DFT results

[PET-OMat-S (machine-learned potential)] LaCuSTe [No. 166] (remark: without LO-TO splitting): ω_max(Γ) = 261 1/cm
[r²SCAN+SOC] A15 V₃Pd [No. 223]: average DOS within approximately ±0.2 eV of the Fermi level = 1.496 states/eV per atom